Calculations on PbThCl6 in P-31c, trigonal with HSE06 yield a calculated direct band gap of 5.05 eV. Calculations on NiCr2O7(001) surface in P21, monoclinic with the study of adsorption in HSE06 (starting from r2SCAN's structures) yield a ΔE_ads(H2O) at the HSE06 level of -0.82 eV. Calculations on AgSe(130) surface in Cmcm, orthorhombic with r²SCAN yield a specific surface energy of 0.28 J/m2. Calculations on HgZn38PtTe40 in Pm with r2SCAN+rVV10 (remark: the magnetic order is undecided) yield a maximum local moment m_max of 0.50 Bohr magnetons, a magnetisation μ0M of 0.00 T, a magnitude of the spin polarization at the Fermi level of 0.00 % and an E(lowest non-FM order) − E(FM) of -3.2 meV per magnetic atom. With r²SCAN, we obtain for Sc2CoIrSi2 in Pmc21, orthorhombic a mass density of 7.20 g/cm^3, a formation energy with respect to competing phases of 10 meV/atom, an E_coh per atom of 5.87 eV per atom and an electronic DOS g(EF) of 0.29 per eV per atom. Calculations on AcC9 in P-3m1, trigonal with r2SCAN+D4 yield a mass density of 5.13 g/cm^3, a formation energy with respect to competing phases of 13 meV/atom and an electronic DOS g(EF) of 0.20 per eV per atom. With r2SCAN+rVV10, we obtain for LiGeSi2As3 in Pnma, orthorhombic a magnetization M of 0.00 μB/atom. Calculations on Pb2ZrO4 in P42/mbc with a calculation of effective masses (r2SCAN on HSE06's structure, without spin-orbit coupling) yield a separation ΔE between the top valence band and the next lower band at the hole band edge of 0.10 eV.